Computed values

a-SiO2 slab with a surface OH concentration of 4.1 per nm², reaction O-H* + O-Ta(OEt)4* → (O)2Ta(OEt)3* + EtOH (later ligand exchange; following O-H* + Ta(OEt)5 → O-Ta(OEt)4* + EtOH; the grafted Ta is bonded to one O and one OH of the surface), 1.45 nm² cell
functional: transition-state theory on HSE06-D3(BJ)//r2SCAN+rVV10 with a ωB97M-V cluster correction
remark: r2SCAN+rVV10 missed its lab check on barriers; one patch of a glass that a learned potential made; the products lie above the transition state
log10 of the rate constant of crossing the barrier in s⁻¹ (100 °C): 8.4
log10 of the rate constant of crossing the barrier in s⁻¹ (200 °C): 9.4
log10 of the rate constant of crossing the barrier in s⁻¹ (300 °C): 10.1
log10 of the rate constant of crossing the barrier in s⁻¹ (400 °C): 10.5